First-principles data

The (001) facet of monoclinic Nb2ScO6 (P21/c) (11.3 Å thick film) was studied in r2SCAN, where its surface energy γ equals 0.9 J/m². The (001) surface of BaIr2 (P4332) (8.4 Å film) was studied in r2SCAN, where its surface energy γ equals 1.4 J/m². The (001) facet of monoclinic Ni8ScP2 (C2/m) (6.7 Å thick film) was studied in r2SCAN, where its surface energy γ equals 2.0 J/m². The (11-20) facet of trigonal CrMoW (P3m1) (8.6 Å thick film) was studied in PBEsol, where its surface energy γ equals 3.3 J/m². Within EAM (force field), the (0001) facet of trigonal Co4Fe (P-3m1) (20.2 Å thick film) is found to have a surface energy γ of 2.0 J/m². Within PBEsol, the (101) facet of tetragonal Co8Ta (I4/mmm) (9.6 Å thick film) is found to have a surface energy γ of 3.0 J/m². The (10-10) facet of trigonal Ru3Zr2Hf (P-3m1) (3.9 Å thick film) was studied in PET-MAD-S 1.6 (machine-learned potential), where its surface energy γ equals 2.6 J/m². Within PBEsol, the (10-10) facet of rhombohedral LuNaO2 (R-3m) (4.8 Å thick film) is found to have a surface energy γ of 1.9 J/m². The (100) facet of monoclinic WTa10 (C2/m) (5.8 Å thick film) was studied in PBEsol, where its surface energy γ equals 3.1 J/m². The (11-20) facet of trigonal AlWV (P3m1) (10.8 Å thick film) was studied in vdW-DF-C09 (remark: doubtful: it includes the strain energy of another functional's geometry), where its surface energy γ equals 3.0 J/m². Within PET-OMat-S (machine-learned potential), the (10-10) surface of CaPtGe (P-62m) (18.2 Å film) is found to have a surface energy γ of 0.9 J/m². Within HISS, the (001) surface of BaPdIn (C2/m) (17.1 Å film) (remark: doubtful: it includes the strain energy of another functional's geometry) is found to have a surface energy γ of 0.4 J/m². Within vdW-DF-cx, the (010) facet of monoclinic Bi3SbTe2 (C2/c) (13.9 Å thick film) (remark: doubtful: it includes the strain energy of another functional's geometry) is found to have a surface energy γ of 0.5 J/m². Within HSE06, the (100) surface of MoP2 (Cmc21) (9.4 Å film) (remark: doubtful: it includes the strain energy of another functional's geometry) is found to have a surface energy γ of 2.6 J/m². The (001) surface of CaGaAl2 (Pnma) (5.6 Å film) was studied in r²SCAN+rVV10 (remark: doubtful: it includes the strain energy of another functional's geometry), where its surface energy γ equals 1.0 J/m². The (11-20) facet of hexagonal AuAgK2Te2 (P-6m2) (4.7 Å thick film) was studied in MACE-MPA-0 (machine-learned potential), where its surface energy γ equals 0.3 J/m².